Calculated properties

r2SCAN with half a core hole gives an O atom (neighbours Zn at 1.86 Å (which has 3 O), Ga at 1.87 Å (4 O), Ga at 1.97 Å (4 O); 2.21 Å from the defect) at an O vacancy (charge +2; the missing O was bonded to 1 Ga and 3 Zn; nearest metals Ga at 2.1 Å, Zn at 2.2 Å, Zn at 2.4 Å, Zn at 3.1 Å and Zn at 3.1 Å) in amorphous gallium-zinc oxide (1:2 Ga:Zn) (remark: such values missed their lab check; a learned potential made the glass) a shift of the onset of the O K-edge absorption (relative to the same atom without the defect) of -0.32 eV and a shift of the centroid of the O K-edge absorption (relative to the same atom without the defect) of -0.26 eV.
r2SCAN with a full core hole gives an O atom (of a hydroxyl; neighbours Zn at 1.95 Å (which has 4 O), Zn at 2.00 Å (4 O); H at 0.983 Å; 0.98 Å from the defect) at interstitial H (charge +1; as a hydroxyl; nearest metals Zn at 2.4 Å, Zn at 2.6 Å, Zn at 3.1 Å, Ga at 3.1 Å and Zn at 3.1 Å) in amorphous gallium-zinc oxide (1:5 Ga:Zn) (remark: such values missed their lab check; a learned potential made the glass) a shift of the onset of the O K-edge absorption (relative to the same atom without the defect) of 1.65 eV and a shift of the centroid of the O K-edge absorption (relative to the same atom without the defect) of 0.72 eV.